First-principles data

crystal	space group	method	remark	formation energy [eV per atom]
Ag₂CdSnSTe₃	Cm	r2SCAN+rVV10	-	-0.3
CsK₂Br₃	P3̄m1	WC	-	-2.0
Y₂Sc₂Si₂N	I4/mmm	GGA-PBEsol	-	-1.2
Y₂NiIn	P4/mmm	HSE	doubtful: it includes the strain energy of another functional's geometry	-0.5
TiNbSi₄C₆	Pmm2	HSE	-	-0.1
Sn3GeSi	R3m	SCAN+rVV10	doubtful: it includes the strain energy of another functional's geometry	0.1
Y₂In₂SeS₅	Cm	r2SCAN+D3(BJ)	-	-1.6
Be₂SnSiAs₄	I4̄	PET-OMat-S (machine-learned potential)	-	-0.2